Calculated properties

According to r2SCAN meta-GGA, monoclinic La₄Pt₂Pd₆Al₇Ni (C2) (two dopants in close proximity) has a shortest distance between the two Ni atoms of 2.772 Å.